CsSnCl3 in Pnma by HSE06 -> electron effective mass 0.86 electron masses
BaSrSi in No. 216 by TASK -> electron effective mass 0.97 electron masses
TiMo5Ge2 in P-4m2 by HSE06 -> theoretical band gap 0.0 eV
TaV$_2$SiC$_4$ in No. 156, under 4.5 GPa by r²SCAN -> volume 12 Å³ per atom
Ag$_3$In$_2$ in No. 164 by PBEsol -> volume 20 Å³ per atom
NaYRuH6 in F-43m by N12 -> Poisson's ratio (Hill average) 0.223, longitudinal speed of sound in a polycrystal 5.523 km/s, transverse speed of sound in a polycrystal 3.299 km/s, elastic Debye temperature 519.6 K
Sc4TiO8 in C2/m by MACE-MPA-0 (machine-learned potential) -> shear modulus (Hill average) 56.97 GPa, Young's modulus (Hill average) 146.5 GPa, Poisson's ratio (Hill average) 0.286, longitudinal speed of sound in a polycrystal 7.265 km/s, transverse speed of sound in a polycrystal 3.979 km/s, elastic Debye temperature 567.3 K
TmBi$_2$O$_4$Br in No. 123, (001)-plane biaxial strain: -1.5% by HISS (remark: doubtful: the run may have ended in a false, metastable or unconverged electronic or spin state) -> theoretical band gap 0.0 eV
zinc-blende SiGe in No. 216, (110)-plane biaxial strain: +2.4% by PET-MAD-S 1.6 (machine-learned potential) -> lowest optical phonon at the zone centre (negative if imaginary) 389.0 cm⁻¹, mean lattice thermal conductivity at 300 K 114.3 W/(m K), mean lattice thermal conductivity at 300 K with a single isotope of each element 170.1 W/(m K)
NbRu$_3$Si$_4$ in No. 146 by HISS -> volume 13 Å³ per atom
SrYPtGa in No. 38 by WC -> formation energy -0.7 eV per atom
MgZnO$_2$ in No. 166 by r²SCAN -> lowest optical phonon at the zone centre (negative if imaginary) 167.1 cm⁻¹, mean electronic relative permittivity 3.708, long-wavelength refractive index (mean over directions) 1.926, birefringence (extraordinary less ordinary index) -0.016